DFT results

We ran r²SCAN+rVV10 on the reaction O-Co(C5H5)* + H2O2 → O-Co(OOH)* + CpH (co-reactant's ligand exchange; following O-H* + CoCp2 → O-Co(C5H5)* + CpH; the grafted Co is bonded to one O and one OH of the surface) on α-cristobalite SiO2(101) with 4.9 single silanols per nm² (1.63 nm² cell) (remark: this method missed its lab check on barriers; a lower path may exist; a spin crossing wasn't calculated; the reference surface isn't in its lowest form; the reference surface relaxed to a lower form; the surface rearranged as it relaxed) and found that its forward reaction barrier from the adsorbed state is 0.89 eV, its energy of the transition state above the separated reactants is -0.10 eV, its activation energy of the reverse reaction starting from the adsorbed products is 0.64 eV and its effective energy barrier including the desorption step (largest climb from any state to any later state) is 1.34 eV.